First-principles data

Q: What does r2SCAN+D3(BJ) give for S incorporated on the Cl sublattice in orthorhombic BaO6Cl2 in Fdd2, orthorhombic (1 out of 8)?
A: The theoretical widest gap near the Fermi level is 3.159 eV and the theoretical gap between filled and empty levels is 1.990 eV.

Q: What does hybrid DFT (HSE06) give for a neutral vacant In site (site 3 of 4) in monoclinic In4GaAl3N8 in Pm, monoclinic (32-atom simulation cell)?
A: The theoretical widest gap near the Fermi level is 0.392 eV, the theoretical gap between filled and empty levels is 0.262 eV, the net spin moment of the cell is 3 μB and the largest spin moment on one atom is 0.644 μB.

Task: estimate the optB88-vdW result for Zn substituting for Cu in NaCuHf2Se5 in P21/m (1 in 4).
Answer: theoretical widest gap near the Fermi level 0.656 eV and theoretical gap between filled and empty levels 0.000 eV

Q: What does hybrid DFT (HSE06) give for monoclinic Cd2Zn3Se5 in Cm, monoclinic?
A: The theoretical widest gap near the Fermi level is 1.866 eV and the theoretical gap between filled and empty levels is 1.866 eV.

Task: estimate the hybrid DFT (HSE06) result for S incorporated on the O sublattice (site 2 of 6) in monoclinic Ca4LaB3O10 in Cm, monoclinic (1 out of 20).
Answer: theoretical widest gap near the Fermi level 5.724 eV and theoretical gap between filled and empty levels 5.724 eV

Task: estimate the EV93 result for S incorporated on the O sublattice (next to 2 Ge and 1 Sn) in orthorhombic SnGeO4 in Cmmm, orthorhombic (1 out of 16).
Answer: theoretical widest gap near the Fermi level 0.770 eV and theoretical gap between filled and empty levels 0.770 eV

Task: estimate the HSE03 result for I incorporated on the Br sublattice (next to 3 Mn) in a sheet of PbMn2Br6 (1 out of 18).
Answer: theoretical widest gap near the Fermi level 3.880 eV, theoretical gap between filled and empty levels 3.880 eV, net spin moment of the cell 30 μB and largest spin moment on one atom 4.573 μB

Q: What does r2SCAN-L give for orthorhombic RbSn2Cl5 in Fmmm, orthorhombic?
A: The theoretical widest gap near the Fermi level is 3.134 eV and the theoretical gap between filled and empty levels is 3.134 eV.

Task: estimate the DFT (LDA) result for orthorhombic CdZnSeTe in I2_12_12_1, orthorhombic.
Answer: theoretical widest gap near the Fermi level 0.487 eV and theoretical gap between filled and empty levels 0.487 eV

In experiments on Cs2TeI6 (Fm-3m), the band gap is 1.5 eV (indirect).
Q: What does r2SCAN+D3(BJ) give for vacancy-ordered double perovskite cesium hexaiodotellurate?
A: The theoretical widest gap near the Fermi level is 1.514 eV and the theoretical gap between filled and empty levels is 1.514 eV.

Task: estimate the WC result for trigonal Al2BP2As in P3m1, trigonal.
Answer: theoretical widest gap near the Fermi level 0.651 eV and theoretical gap between filled and empty levels 0.651 eV

Q: What does hybrid DFT (HSE06) give for Ba6Ni5O15 in R32?
A: The theoretical widest gap near the Fermi level is 2.422 eV, the theoretical gap between filled and empty levels is 2.422 eV and the largest spin moment on one atom is 1.700 μB.